DFT results

Crystal & Space group & Functional & Real part of the dielectric function at 633 nm & Absorptive part ε$_2$ of the complex permittivity for 633 nm light \\
\hline
Mg$_4$In$_{15}$Sn & P4/mmm & DFT (r2SCAN) & -42 & 14 \\
Zr$_2$PtAu & P2$_1$/m & DFT (r2SCAN) & -0.65 & 18 \\
V$_5$B$_2$S & I4/mcm & DFT (r2SCAN) & 2.5 & 25 \\
Y$_3$Co$_2$B$_2$N$_3$ & I4/mmm & DFT (r2SCAN) & 6.0 & 9.8 \\
Mg3AuIn & C2/m & DFT (r2SCAN) & -8.8 & 26 \\
CmSiO$_4$ & I4$_1$/amd & DFT (r2SCAN) & 0.93 & 1.9 \\
LaAu$_5$Ga$_2$ & Immm & DFT (r2SCAN) & -12 & 17 \\
BaCaNiZn & R3m & r2SCAN+rVV10 & -8.7 & 12 \\
Fe2NiIr & I4/mmm & DFT (r2SCAN) & 2.6 & 51 \\
Ba$_2$Al$_2$Ge$_3$ & C2/m & DFT (r2SCAN) & 9.8 & 14 \\
Sr2Rh3PdGa4 & P-4m2 & DFT (r2SCAN) & -8.8 & 16 \\
Y$_2$SnTe & P4/mmm & r2SCAN+rVV10 & 5.1 & 9.9 \\
ordered TiSb$_{0.5}$P$_{0.5}$ & P6$_3$/mmc & DFT (r2SCAN) & 3.8 & 15 \\
SrPt$_4$Ga$_6$ & P-6m2 & DFT (r2SCAN) & -12 & 16 \\
V4MnFe3 & P4/mmm & DFT (r2SCAN) & 4.6 & 17 \\
Y3ScZn2 & Pmc21 & DFT (r2SCAN) & -2.2 & 17 \\
LaRu$_2$B$_2$ & Fddd & DFT (r2SCAN) & 11 & 22 \\
TaNbMnRu & P4mm & DFT (r2SCAN) & 13 & 27 \\
Zr$_2$Pt$_9$Bi & P4/mmm & DFT (r2SCAN) & 12 & 38 \\
BiTiGeO$_6$ & P-31c & DFT (r2SCAN) & 5.9 & 2.9 \\
Ba$_2$Zn$_6$In & P-3m1 & DFT (r2SCAN) & -13 & 19 \\
Mn$_2$Al$_3$ & I4/mmm & DFT (r2SCAN) & -3.3 & 26 \\
ScFeB$_4$ & Pbam & DFT (r2SCAN) & 5.2 & 17 \\
ordered IrSn$_{0.25}$Si$_{0.75}$ & Pm & DFT (r2SCAN) & 11 & 12 \\